CaHfS3 in Pnma / r2SCAN / percent change in lattice parameter a per 1% change in volume 0.22 / per cent change in b-axis length for a unit-cell volume change of 1 per cent 0.33 / axial strain εc (%) at a volume strain of 1% 0.45